an isolated pair of neutral Cl and Au atoms (lowest electronic state found, spin-unrestricted) was studied in scalar-relativistic r2SCAN, where its number of spin-up minus spin-down electrons with the atoms 1.3 Å apart equals 0.00, its number of spin-up minus spin-down electrons with the atoms 1.4 Å apart equals 0.00, its number of spin-up minus spin-down electrons with the atoms 1.5 Å apart equals 0.00, its number of spin-up minus spin-down electrons with the atoms 1.6 Å apart equals 0.00, its number of spin-up minus spin-down electrons with the atoms 1.8 Å apart equals 0.00 and its number of spin-up minus spin-down electrons with the atoms 2 Å apart equals 0.00.
an isolated pair of neutral Se and In atoms (lowest electronic state found, spin-unrestricted) was studied in scalar-relativistic LDA (remark: unlike r2SCAN's), where its number of spin-up minus spin-down electrons with the atoms 0.6 Å apart equals 1.
an isolated Tc⁰–Bi⁰ atom pair (lowest-energy state found, separate α and β spatial orbitals) was studied in scalar-relativistic r2SCAN, where its number of spin-up minus spin-down electrons with the atoms 0.4 Å apart equals 0.00, its number of spin-up minus spin-down electrons with the atoms 0.45 Å apart equals 2, its number of spin-up minus spin-down electrons with the atoms 0.6 Å apart equals 0.00, its number of spin-up minus spin-down electrons with the atoms 0.7 Å apart equals 0.00, its number of spin-up minus spin-down electrons with the atoms 0.8 Å apart equals 0.00 and its number of spin-up minus spin-down electrons with the atoms 0.9 Å apart equals 0.00.
Within scalar-relativistic r2SCAN, an isolated Zn⁰–Pb⁰ atom pair (lowest-energy state found, separate α and β spatial orbitals) is found to have a number of spin-up minus spin-down electrons with the atoms 0.45 Å apart of 0.00, a number of spin-up minus spin-down electrons with the atoms 0.5 Å apart of 0.00, a number of spin-up minus spin-down electrons with the atoms 0.6 Å apart of 0.00, a number of spin-up minus spin-down electrons with the atoms 0.7 Å apart of 0.00, a number of spin-up minus spin-down electrons with the atoms 0.8 Å apart of 0.00 and a number of spin-up minus spin-down electrons with the atoms 0.9 Å apart of 0.00.
an isolated Na⁰–P⁰ atom pair (lowest-energy state found, separate α and β spatial orbitals) was studied in scalar-relativistic Hartree-Fock (remark: unlike r2SCAN's), where its number of spin-up minus spin-down electrons with the atoms 0.15 Å apart equals 0.00.
an isolated Li⁰–Si⁰ atom pair (lowest-energy state found, separate α and β spatial orbitals) was studied in scalar-relativistic r2SCAN, where its number of spin-up minus spin-down electrons with the atoms 1.2 Å apart equals 1, its number of spin-up minus spin-down electrons with the atoms 1.3 Å apart equals 1, its number of spin-up minus spin-down electrons with the atoms 1.4 Å apart equals 3, its number of spin-up minus spin-down electrons with the atoms 1.5 Å apart equals 3, its number of spin-up minus spin-down electrons with the atoms 1.6 Å apart equals 3 and its number of spin-up minus spin-down electrons with the atoms 1.8 Å apart equals 3.
an isolated He⁰–Ni⁰ atom pair (lowest-energy state found, separate α and β spatial orbitals) was studied in scalar-relativistic r2SCAN, where its number of spin-up minus spin-down electrons with the atoms 0.25 Å apart equals 0.00, its number of spin-up minus spin-down electrons with the atoms 0.3 Å apart equals 0.00, its number of spin-up minus spin-down electrons with the atoms 0.35 Å apart equals 0.00, its number of spin-up minus spin-down electrons with the atoms 0.4 Å apart equals 0.00, its number of spin-up minus spin-down electrons with the atoms 0.45 Å apart equals 0.00 and its number of spin-up minus spin-down electrons with the atoms 0.5 Å apart equals 0.00.
Within scalar-relativistic Hartree-Fock, an isolated B⁰–Ni⁰ atom pair (lowest-energy state found, separate α and β spatial orbitals) (remark: unlike r2SCAN's) is found to have a number of spin-up minus spin-down electrons with the atoms 0.6 Å apart of 3.
Within scalar-relativistic ωB97M-V, an isolated pair of neutral Cu and La atoms (lowest electronic state found, spin-unrestricted) (remark: unlike r2SCAN's) is found to have a number of spin-up minus spin-down electrons with the atoms 0.3 Å apart of 2, a number of spin-up minus spin-down electrons with the atoms 0.35 Å apart of 2 and a number of spin-up minus spin-down electrons with the atoms 0.4 Å apart of 2.
an isolated pair of neutral Si and I atoms (lowest electronic state found, spin-unrestricted) was studied in scalar-relativistic r2SCAN, where its number of spin-up minus spin-down electrons with the atoms 0.25 Å apart equals 1, its number of spin-up minus spin-down electrons with the atoms 0.3 Å apart equals 1, its number of spin-up minus spin-down electrons with the atoms 0.35 Å apart equals 1, its number of spin-up minus spin-down electrons with the atoms 0.4 Å apart equals 1, its number of spin-up minus spin-down electrons with the atoms 0.45 Å apart equals 3 and its number of spin-up minus spin-down electrons with the atoms 0.5 Å apart equals 3.
an isolated pair of neutral Br and Os atoms (lowest electronic state found, spin-unrestricted) was studied in scalar-relativistic LDA (remark: unlike r2SCAN's), where its number of spin-up minus spin-down electrons with the atoms 1.5 Å apart equals 1.
an isolated Mg⁰–Hg⁰ atom pair (lowest-energy state found, separate α and β spatial orbitals) was studied in scalar-relativistic r2SCAN, where its number of spin-up minus spin-down electrons with the atoms 0.25 Å apart equals 2, its number of spin-up minus spin-down electrons with the atoms 0.3 Å apart equals 0.00, its number of spin-up minus spin-down electrons with the atoms 0.35 Å apart equals 2, its number of spin-up minus spin-down electrons with the atoms 0.4 Å apart equals 2, its number of spin-up minus spin-down electrons with the atoms 0.45 Å apart equals 2 and its number of spin-up minus spin-down electrons with the atoms 0.5 Å apart equals 2.
an isolated He⁰–Li⁰ atom pair (lowest-energy state found, separate α and β spatial orbitals) was studied in scalar-relativistic r2SCAN, where its number of spin-up minus spin-down electrons with the atoms 0.05 Å apart equals 1, its number of spin-up minus spin-down electrons with the atoms 0.07 Å apart equals 1, its number of spin-up minus spin-down electrons with the atoms 0.1 Å apart equals 1, its number of spin-up minus spin-down electrons with the atoms 0.125 Å apart equals 1, its number of spin-up minus spin-down electrons with the atoms 0.15 Å apart equals 1 and its number of spin-up minus spin-down electrons with the atoms 0.2 Å apart equals 1.
an isolated Y⁰–Ag⁰ atom pair (lowest-energy state found, separate α and β spatial orbitals) was studied in scalar-relativistic r2SCAN, where its number of spin-up minus spin-down electrons with the atoms 1.5 Å apart equals 2, its number of spin-up minus spin-down electrons with the atoms 1.6 Å apart equals 2 and its number of spin-up minus spin-down electrons with the atoms 1.8 Å apart equals 2.
Within scalar-relativistic r2SCAN, an isolated Cl⁰–Mo⁰ atom pair (lowest-energy state found, separate α and β spatial orbitals) is found to have a number of spin-up minus spin-down electrons with the atoms 1.2 Å apart of 1, a number of spin-up minus spin-down electrons with the atoms 1.3 Å apart of 1, a number of spin-up minus spin-down electrons with the atoms 1.4 Å apart of 5, a number of spin-up minus spin-down electrons with the atoms 1.5 Å apart of 5, a number of spin-up minus spin-down electrons with the atoms 1.6 Å apart of 5 and a number of spin-up minus spin-down electrons with the atoms 1.8 Å apart of 5.
Within scalar-relativistic r2SCAN, an isolated pair of neutral Rh and Bi atoms (lowest electronic state found, spin-unrestricted) is found to have a number of spin-up minus spin-down electrons with the atoms 1 Å apart of 2, a number of spin-up minus spin-down electrons with the atoms 1.1 Å apart of 2, a number of spin-up minus spin-down electrons with the atoms 1.2 Å apart of 2, a number of spin-up minus spin-down electrons with the atoms 1.3 Å apart of 2, a number of spin-up minus spin-down electrons with the atoms 1.4 Å apart of 2 and a number of spin-up minus spin-down electrons with the atoms 1.5 Å apart of 2.
an isolated Li⁰–V⁰ atom pair (lowest-energy state found, separate α and β spatial orbitals) was studied in scalar-relativistic MP2 (remark: unlike r2SCAN's), where its number of spin-up minus spin-down electrons with the atoms 0.25 Å apart equals 0.00, its number of spin-up minus spin-down electrons with the atoms 0.3 Å apart equals 0.00, its number of spin-up minus spin-down electrons with the atoms 1.1 Å apart equals 0.00, its number of spin-up minus spin-down electrons with the atoms 1.2 Å apart equals 0.00, its number of spin-up minus spin-down electrons with the atoms 1.3 Å apart equals 4 and its number of spin-up minus spin-down electrons with the atoms 1.5 Å apart equals 4.
an isolated Cr⁰–Sb⁰ atom pair (lowest-energy state found, separate α and β spatial orbitals) was studied in scalar-relativistic LDA (remark: unlike r2SCAN's), where its number of spin-up minus spin-down electrons with the atoms 1.2 Å apart equals 1, its number of spin-up minus spin-down electrons with the atoms 1.3 Å apart equals 1, its number of spin-up minus spin-down electrons with the atoms 1.4 Å apart equals 3 and its number of spin-up minus spin-down electrons with the atoms 1.5 Å apart equals 3.
an isolated Pt⁰–Au⁰ atom pair (lowest-energy state found, separate α and β spatial orbitals) was studied in scalar-relativistic PBE0 (remark: unlike r2SCAN's), where its number of spin-up minus spin-down electrons with the atoms 1.3 Å apart equals 3.
Within scalar-relativistic r2SCAN, an isolated pair of neutral S and Cd atoms (lowest electronic state found, spin-unrestricted) is found to have a number of spin-up minus spin-down electrons with the atoms 2 Å apart of 0.00 and a number of spin-up minus spin-down electrons with the atoms 2.2 Å apart of 0.00.
an isolated Ge⁰–Re⁰ atom pair (lowest-energy state found, separate α and β spatial orbitals) was studied in scalar-relativistic r2SCAN, where its number of spin-up minus spin-down electrons with the atoms 0.35 Å apart equals 1, its number of spin-up minus spin-down electrons with the atoms 0.4 Å apart equals 1, its number of spin-up minus spin-down electrons with the atoms 0.45 Å apart equals 1, its number of spin-up minus spin-down electrons with the atoms 0.5 Å apart equals 1, its number of spin-up minus spin-down electrons with the atoms 0.6 Å apart equals 1 and its number of spin-up minus spin-down electrons with the atoms 0.7 Å apart equals 1.
Within scalar-relativistic CCSD(T), an isolated In⁰–Lu⁰ atom pair (lowest-energy state found, separate α and β spatial orbitals) (remark: unlike r2SCAN's) is found to have a number of spin-up minus spin-down electrons with the atoms 1.4 Å apart of 2.
an isolated S⁰–Kr⁰ atom pair (lowest-energy state found, separate α and β spatial orbitals) was studied in scalar-relativistic r2SCAN, where its number of spin-up minus spin-down electrons with the atoms 0.5 Å apart equals 4, its number of spin-up minus spin-down electrons with the atoms 0.6 Å apart equals 4, its number of spin-up minus spin-down electrons with the atoms 0.7 Å apart equals 4, its number of spin-up minus spin-down electrons with the atoms 0.8 Å apart equals 4, its number of spin-up minus spin-down electrons with the atoms 0.9 Å apart equals 0.00 and its number of spin-up minus spin-down electrons with the atoms 1 Å apart equals 0.00.
an isolated Ru⁰–Rh⁰ atom pair (lowest-energy state found, separate α and β spatial orbitals) was studied in scalar-relativistic ωB97M-V (remark: unlike r2SCAN's), where its number of spin-up minus spin-down electrons with the atoms 0.6 Å apart equals 3, its number of spin-up minus spin-down electrons with the atoms 1.8 Å apart equals 1 and its number of spin-up minus spin-down electrons with the atoms 2 Å apart equals 3.